First-principles data

Task: estimate the PBE result for CaZn₄Al₈ (I4/mmm).
Answer: formation energy -0.06 eV per atom

Task: estimate the r2SCAN result for Mo2Sb3BO12 (C2/c).
Answer: formation energy -1.77 eV per atom

Task: estimate the r2SCAN result for MgGeP₂ (P4̄m2).
Answer: formation energy -0.33 eV per atom

Q: What does r2SCAN give for Ti₂GeC MAX phase?
A: The formation energy is -0.89 eV per atom.

Task: estimate the r2SCAN result for AgNbO₃ (C2/m).
Answer: formation energy -2.08 eV per atom

When BeF2 (phase not stated) is measured, the formation enthalpy is -1011.7 kJ/mol (298 K).
Task: estimate the r²SCAN+rVV10 result for BeF₂ (P1).
Answer: formation energy -3.50 eV per atom

Measurements on PbI2 (P-3m1) find a formation enthalpy of -41.85 kcal/mol (CdI2 type, 298 K).
Task: estimate the vdW-DF3-opt2 result for 2H-PbI₂.
Answer: formation energy -0.62 eV per atom

Task: estimate the r2SCAN result for ThIrGe (P6̄2m).
Answer: formation energy -0.97 eV per atom